Ge$_3$C (space group P$\bar{4}$m2, no. 115)
functional: LDA+SOC
remark: doubtful: it includes the strain energy of another functional's geometry
mixing enthalpy (reference states: Ge and C, both in space group Fd$\bar{3}$m): 553.5 meV per atom